Computed values

low-density amorphous InGaZnO4 (5.24 g/cm³), O atom (bonded to 1 Ga and 2 Zn; 3.83 Å from the defect) at an O vacancy holding one H (charge +1; as H on metal; the missing O was bonded to 2 In, 1 Ga and 1 Zn; nearest metals Ga at 1.8 Å, Zn at 2.0 Å, In at 2.5 Å, In at 3.1 Å and In at 3.7 Å) by HSE06 on r²SCAN geometries (remark: such values missed their lab check; a learned potential made the glass) -> quadrupole coupling C_Q of ¹⁷O 5.05 MHz